Calculated properties

Calculations on Rb2AgAuTe2 in P-6m2, No. 187 with mBEEF yield an atomic volume of 34.7 A^3/atom.
With PET-MAD-S 1.6 (machine-learned potential), we obtain for Ba4H4AtCl3 in I4mm, No. 107 an atomic volume of 26.2 A^3/atom.